First-principles data

diffusion of the interstitial Al along the (11-21) twin boundary in WC-type TaN by DFT-r2SCAN (remark: not checked against measurements; some host atoms leave their sites in the lowest form) => E_segr vs the same defect in bulk TaN (<0 = bound) -5.71 eV